DFT results

With r²SCAN, we obtain for RePt$_3$Fe$_4$ [Fmm2, no. 42] (remark: not the ground state; doubtful) a magnetic moment of 1.26 μB/atom.
Calculations on the (11-20) facet of Co$_2$AgAl [P3m1, no. 156] (8.1 Å film) with HSE06 yield a magnetic moment of 0.96 μB/atom.
With r²SCAN, we obtain for the (110) facet of xenotime HoPO$_4$ (9.8 Å film) a magnetic moment of 0.67 μB/atom.
Calculations on Fe4Pt3Pd [P-1] with HSE12s yield a magnetic moment of 1.87 μB/atom.
Calculations on MnCdAl$_4$O$_8$ [F-43m, no. 216] with SCAN yield a magnetic moment of 0.36 μB/atom.
With r²SCAN, we obtain for the (110) facet of Nb$_5$Mn$_4$Ru [P4/mmm, no. 123] (6.5 Å film) a magnetic moment of 0.60 μB/atom.
Calculations on the (100) facet of BaVN$_3$ [Cmcm, no. 63] (8.5 Å film) with GGA-PBEsol yield a magnetic moment of 0.09 μB/atom.
With HSEsol, we obtain for V$_2$Se$_3$ [P-1, no. 2] (remark: not the ground state) a magnetic moment of 0.80 μB/atom.
Calculations on the (100) surface of FePd6Zn5 [C2/m] (13.0 Å film) with r²SCAN+rVV10 yield a magnetic moment of 0.31 μB/atom.
With HSE06, we obtain for MnNi$_3$Zn$_2$ [P-3m1, no. 164] a magnetic moment of 0.94 μB/atom.
With r²SCAN, we obtain for the (10-10) facet of Fe$_5$Si [P-3m1, no. 164] (6.8 Å film) a magnetic moment of 2.13 μB/atom.
With r²SCAN, we obtain for the (110) facet of post-perovskite CaIrO$_3$ (9.0 Å film) (remark: doubtful) a magnetic moment of 0.07 μB/atom.
Calculations on the (100) facet of YFe$_2$Ge$_2$ [I4/mmm, no. 139] (7.9 Å film) with optB88-vdW yield a magnetic moment of 0.56 μB/atom.
With r²SCAN, we obtain for Sr2FeNbO6 [P21/c] (remark: not the ground state) a magnetic moment of 0.50 μB/atom.
With HSE12s, we obtain for the (110) facet of Ni$_3$Fe [P4/mmm, no. 123] (5.2 Å film) a magnetic moment of 1.60 μB/atom.
Calculations on a freestanding sheet of MnCr$_2$O$_8$ [P-3, no. 147] (2 layers) with r²SCAN yield a magnetic moment of 0.27 μB/atom.
With HSE06, we obtain for La$_2$ScTiO$_6$ [P2$_1$/c, no. 14] a magnetic moment of 0.10 μB/atom.
Calculations on the (11-20) facet of BaMnPtO$_6$ [P312, no. 149] (7.7 Å film) with LDA+U yield a magnetic moment of 0.21 μB/atom.
Calculations on a (100) film of CuFeSb (about 8 Å thick, with Ag for the outermost Cu) with GGA-PBEsol yield a magnetic moment of 0.75 μB/atom.
Calculations on rutile VO$_2$ [P4$_2$/mnm, no. 136] with WC yield a magnetic moment of 0.33 μB/atom.
Calculations on the (101) facet of MnPt$_4$Ni$_5$ [P4/m, no. 83] (9.2 Å film) with GGA-PBEsol yield a magnetic moment of 0.81 μB/atom.
With rVV10, we obtain for a sheet of VSn2PtS8 [Cm] (1 layer) a magnetic moment of 0.08 μB/atom.
Calculations on the (100) facet of NpNi$_2$Ge$_2$ [I4/mmm, no. 139] (8.0 Å film) with rVV10 (remark: not the ground state) yield a magnetic moment of 0.79 μB/atom.
With PBEsol+SOC, we obtain for the (100) facet of UCu$_2$Ge$_2$ [I4/mmm, no. 139] (7.9 Å film) a magnetic moment of 0.49 μB/atom.
With r²SCAN, we obtain for SnRuLi2O6(100) surface [Pnn2] (9.8 Å thick) a magnetic moment of 0.20 μB/atom.
With GGA-PBEsol, we obtain for the (100) facet of PuPt$_2$Si$_2$ [P4/nmm, no. 129] (6.3 Å film) (remark: not the ground state) a magnetic moment of 1.13 μB/atom.
Calculations on a (110) film of MnPtCuAl (about 11 Å thick, with In for the outermost Al) with HSE06 yield a magnetic moment of 1.10 μB/atom.
Calculations on Hf$_2$Fe$_3$Sn [P6$_3$/mmc, no. 194] with MS-B86bl yield a magnetic moment of 0.70 μB/atom.
Calculations on the (010) facet of MnFe$_2$Co$_3$ [Cmmm, no. 65] (4.0 Å film) with PBEsol+SOC yield a magnetic moment of 2.29 μB/atom.
Calculations on the (101) facet of Pt$_4$NiAu [P4/mmm, no. 123] (10.7 Å film) with HSE06 yield a magnetic moment of 0.34 μB/atom.
Calculations on a (100)-oriented film of YNi$_2$Sb$_2$ (about 9 Å thick (on the ordered crystal's own axes), with Fe for the outermost Ni) with GGA-PBEsol yield a magnetic moment of 0.24 μB/atom.
Calculations on the (110) facet of MnGa$_2$O$_4$ [C2/m, no. 12] (11.5 Å film) with r²SCAN+rVV10 (remark: not the ground state) yield a magnetic moment of 0.71 μB/atom.